HfO2 on Si(001), O atom (bonded to 1 Si at 1.63 Å and 1 Hf at 2.07 Å with an angle of 137°; 3.6 Å from the defect's centre; 0.9 Å into the amorphous HfO2 from the interface) at a Si dangling bond (backed by three Si) with added Cl (charge 0; at the interface) in a stack by HSE06 (remark: one small model of the interface) → ground-state IAO charge of O -0.87 e
amorphous Al2O3 on β-Ga2O3(-201), O atom (bonded to 1 H at 0.96 Å and 3 Ga at 2.02 to 2.10 Å; bonded to the added H; 1.4 Å into the β-Ga2O3 from the interface) at an O vacancy with added 2 H (charge +2; 0.6 Å into the amorphous Al2O3 from the interface) in a stack by HSE06 (remark: one small model of the interface; the glass has partly ordered; atoms move off their sites) → ground-state IAO charge of O -0.68 e
non-crystalline Al<sub>2</sub>O<sub>3</sub> layer over a non-crystalline InGaZn<sub>4</sub>O<sub>7</sub> underlayer, O atom (bonded to 1 H at 1.00 Å, 1 Al at 1.91 Å and 2 Zn at 2.02 Å; bonded to the added H; 0.5 Å into the amorphous InGaZn4O7 from the interface) at W on Zn's site with added H (charge +5; 1.9 Å into the amorphous InGaZn4O7 from the interface) in a stack by HSE06 (remark: one small model of the interface; includes a wider rearrangement of the stack; an unsure alignment) → ground-state IAO charge of O -0.99 e
Si(001) with an overlayer of Si<sub>4</sub>O<sub>5</sub>N<sub>2</sub>, O atom (bonded to 2 Si at 1.64 Å with an angle of 166°; 2.2 Å from the defect's centre; 0.4 Å into the amorphous Si4O5N2 from the interface) at an N vacancy (charge 0; spin moment 1 μB; 0.4 Å into the amorphous Si4O5N2 from the interface) in a stack by HSE06 (remark: one small model of the interface) → ground-state IAO charge of O -0.89 e
HfO<sub>2</sub>/SiO<sub>2</sub>/Si<sub>0.75</sub>Ge<sub>0.25</sub>(001) (channel strained to Si), added O atom (bonded to 1 H at 0.96 Å and 1 Si at 1.66 Å with an angle of 117°; 0.8 Å into the amorphous SiO2 from the Si0.75Ge0.25/SiO2 interface at the channel's lower face) at a Si dangling bond (backed by two Ge and one Si) with added OH (charge 0; 0.3 Å into the amorphous SiO2 from the Si0.75Ge0.25/SiO2 interface at the channel's lower face) in a stack by HSE06 (remark: one small model of the interface; the alloy is an ordered stand-in) → ground-state IAO charge of O -0.80 e
Ge(001) with an overlayer of HfO<sub>2</sub>, O atom (bonded to 3 Hf at 2.05 to 2.20 Å; 3.4 Å from the defect's centre; 1.9 Å into the amorphous HfO2 from the interface) at a Ge dangling bond (backed by three Ge) (charge -1; 0.2 Å into the Ge from the interface) in a stack by HSE06 (remark: one small model of the interface; includes a wider rearrangement of the stack) → ground-state IAO charge of O -0.80 e
non-crystalline Al<sub>2</sub>O<sub>3</sub> layer over a non-crystalline InGa<sub>3</sub>Zn<sub>2</sub>O<sub>8</sub> underlayer, O atom (bonded to 3 Al at 1.78 to 1.81 Å; 2.6 Å from the defect's centre; 5.3 Å into the amorphous Al2O3 from the other interface) at an O vacancy with added N (charge -1; 5.4 Å into the amorphous Al2O3 from the interface) in a stack by HSE06 (remark: one small model of the interface; includes a wider rearrangement of the stack) → ground-state IAO charge of O -0.89 e
non-crystalline HfO<sub>2</sub> layer over a non-crystalline InGaZn<sub>4</sub>O<sub>7</sub> underlayer, O atom (bonded to 3 Hf at 2.02 to 2.23 Å; 0.6 Å from the defect's centre; 3.7 Å into the amorphous HfO2 from the interface) at an O vacancy (charge +2; 3.7 Å into the amorphous HfO2 from the interface) in a stack by HSE06 (remark: one small model of the interface; includes a wider rearrangement of the stack; atoms move off their sites; the defect has rebonded away from its first site) → ground-state IAO charge of O -0.78 e